Calculated properties

| Formula | Symmetry | System | Functional | Electron affinity [eV] |
|---|---|---|---|---|
| wurtzite AlP | P63mc | (11-20) surface, 11.6 Å film | rSCAN | 3.97 |
| AuLiTe4 | P2/c | (010) surface, 8.8 Å film | PBE+D3(BJ) | 3.58 |